Calculated properties

Mo (Im-3m), randomly placed Sb atoms on Mo sites, 12.0 per 100 lattice sites, atoms at rest, averaged over directions by LDA + Kubo-Greenwood on PBEsol geometries => residual resistivity 98.1 μΩ cm, residual resistivity per defect concentration 8.2 μΩ cm per % of sites
Ir (iridium) (Fm-3m), randomly distributed Br_Ir substitutional defects, c = 5.8/100 per lattice site, no phonons, direction-averaged by r2SCAN + Kubo-Greenwood on PBEsol geometries => residual resistivity 28.4 μΩ cm, residual resistivity per defect concentration 4.9 μΩ cm per % of sites
a-Ta72Al18N10, simulated melt quench, clamped nuclei by LDA + Kubo-Greenwood on PBEsol geometries (remark: the same calculation in r2SCAN missed its lab check on glasses; a learned potential made the glass) => residual resistivity 155 μΩ cm
a-Mo48Si12N40, simulated melt quench, clamped nuclei by LDA + Kubo-Greenwood on PBEsol geometries (remark: the same calculation in r2SCAN missed its lab check on glasses; quenched so fast that a real film may be bonded otherwise; a learned potential made the glass) => residual resistivity 230 μΩ cm
NiSi (nickel monosilicide) (Pnma), randomly distributed Ru_Ni substitutional defects, 3.1 defects per 100 lattice sites, i.e. 6% of the Ni sublattice, static lattice, directionally averaged by r2SCAN + Kubo-Greenwood on PBEsol geometries => residual resistivity 30.7 μΩ cm, residual resistivity per defect concentration 9.8 μΩ cm per % of sites
NiSi2 (nickel disilicide) (Fm-3m), randomly distributed Co_Ni substitutional defects, 12.1 defects per 100 lattice sites, i.e. 36% of the Ni sublattice, static lattice, directionally averaged by r2SCAN + Kubo-Greenwood on PBEsol geometries (remark: the extrapolation to zero broadening is over 20% unsure; the cells have too few levels near the Fermi level for a sure extrapolation; unreliable and perhaps mostly an artifact, as the method gives even the perfect crystal a sizable resistivity; functionals differ widely on it) => residual resistivity 3.0 μΩ cm, residual resistivity per defect concentration 0.25 μΩ cm per % of sites
CuAl2 (copper dialuminide) (I4/mcm), randomly distributed Hf_Al substitutional defects, 11.9 defects per 100 lattice sites, i.e. 18% of the Al sublattice, static lattice, directionally averaged by LDA + Kubo-Greenwood on PBEsol geometries => residual resistivity 97.1 μΩ cm, residual resistivity per defect concentration 8.2 μΩ cm per % of sites
Al (Fm-3m), randomly placed Mg atoms on Al sites, 25.0 per 100 lattice sites, atoms at rest, averaged over directions by r2SCAN + Kubo-Greenwood on PBEsol geometries => residual resistivity 9.3 μΩ cm, residual resistivity per defect concentration 0.37 μΩ cm per % of sites